Simulation summary

Task: estimate the transition-state theory on HSE06-D3(BJ)//r2SCAN+rVV10 result for the reaction N-H* + Ru(tmm)(CO)3 → N-Ru(CO)3(tmm·H)* (Ru(tmm)(CO)3 = tricarbonyl(trimethylenemethane)ruthenium) at a full inhibitor layer of benzoic acid (bound by PhCOOH + NH2* → C7H5O2* + NH3; 4.3 per nm²), less one molecule per cell, on amorphous Si3N4 surface with 4.3 NH2 nm⁻² and 4.3 NH nm⁻² (cell footprint 1.16 nm², gas pressure set to 10 Pa) (remark: not checked against measurements; from a constrained structure, not a true saddle; its edge-sharing tetrahedra may be unusually reactive; one patch of a glass that a learned potential made; the product can fall back, so it assumes a further step that takes 1 s; the slab has a lower form; the true top may be higher; with estimated vibrations).
Answer: log10 of the net rate per site in s⁻¹, ignoring competing reactions (150 °C) -36.6, log10 of the net rate per site in s⁻¹, ignoring competing reactions (250 °C) -32.2 and log10 of the net rate per site in s⁻¹, ignoring competing reactions (350 °C) -29.2